Calculated properties

LAK on r²SCAN geometries gives an O atom (bonded to 2 In and 2 Zn; 2.85 Å from the defect) at an O vacancy (charge +2; the missing O was bonded to 1 In and 3 Zn; nearest metals Zn at 2.2 Å, Zn at 2.2 Å, Zn at 2.3 Å, In at 2.4 Å and Zn at 3.0 Å) in amorphous InGaZnO_x (In/Ga/Zn molar ratio 1/3/6) (remark: such values missed their lab check; a learned potential made the glass; includes a lasting rearrangement of the glass) a ¹⁷O quadrupolar coupling constant C_Q of -2.34 MHz.

LAK on r²SCAN geometries gives an O atom (bonded to 2 In and 2 Zn at 1.89 to 2.32 Å) in amorphous indium-zinc oxide (2:1 In:Zn) (no defects, quench #7) (remark: such values missed their lab check; a learned potential made the glass) a ¹⁷O quadrupolar coupling constant C_Q of 2.57 MHz.

LAK on r²SCAN geometries predicts that an O atom (bonded to 3 In; 3.16 Å from the defect) at an O vacancy (charge 0; the missing O was bonded to 3 In; nearest metals In at 1.6 Å, In at 1.7 Å, In at 2.0 Å and In at 3.8 Å) in amorphous indium-zinc oxide (5:1 In:Zn) (remark: such values missed their lab check; a learned potential made the glass) has a ¹⁷O quadrupolar coupling constant C_Q of 5.27 MHz.

HSE06 on r²SCAN geometries predicts that an O atom (bonded to 3 Ga; 3.23 Å from the defect) at interstitial H (charge +1; as a hydroxyl; nearest metals Ga at 2.4 Å, Ga at 2.4 Å, Ga at 2.4 Å, Ga at 2.5 Å and Ga at 2.9 Å) in amorphous Ga-Zn oxide (Ga:Zn = 5:1) (remark: such values missed their lab check; a learned potential made the glass) has a ¹⁷O quadrupolar coupling constant C_Q of 5.93 MHz.